reaction Ti(CH3)2Cp2* → Ti(CH2)(CH3)Cp2* + H* on Si-terminated C54-TiSi2(111) precovered with 8.8 Cl per nm², 1.82 nm² cell
functional: rev-vdW-DF2
remark: this method missed its lab check on clean surfaces' barriers; the barrier may be far too high, as the path may not begin at the reactant's lowest pose; the surface itself rearranges; counts from the reactant's rearranged layer; the top may be too high, as its layer is in a higher form than the reactant's; may include a further rebuilding of the surface; only an estimate, as no saddle converged
energy of the transition state relative to the gas-phase reactant: 2.24 eV

reactant adduct in the vapor-phase protolysis step RhClI₂ + HI → RhI₃ + HCl, singlet
functional: ωB97X-D3(BJ)
total Hirshfeld charge on the first reactant's atoms: -0.23 e

elementary step RhCl(PF₃)₂* → Rh(PF₃)₂* + Cl* on B-covered Rh(111) with 23.5 preadsorbed B atoms per nm², 1.57 nm² cell
functional: rev-vdW-DF2
remark: this method missed its lab check on clean surfaces' barriers; the surface itself rearranges; a bond is so stretched that an adsorbate may be little more than its pieces; the layer rearranges into a higher form than its reference, and a lower one may exist; it may split as it lands; the layer has a lower arrangement that the search missed; the search may have missed a lower arrangement of the layer; no saddle, and the path may rise further
energy of the proposed path's top above the adsorbed reactant: 0.15 eV

gaseous cyclo[CH2CH2CHCHCHCHCHCH], 10 Pa in 100 Pa of N2
functional: unimolecular rate theory on PBE0-D3(BJ)
remark: the same calculation in ωB97M-V missed its lab check on main-group rates; faster routes may be missing
log10 of an upper bound on the total one-step unimolecular decomposition rate in s⁻¹ (100 °C): -14.2
log10 of an upper bound on the total one-step unimolecular decomposition rate in s⁻¹ (200 °C): -7.6
log10 of an upper bound on the total one-step unimolecular decomposition rate in s⁻¹ (300 °C): -3.4
log10 of an upper bound on the total one-step unimolecular decomposition rate in s⁻¹ (400 °C): -0.3
temperature at which an upper bound on the total one-step unimolecular decomposition rate reaches 0.01 s⁻¹: 340 °C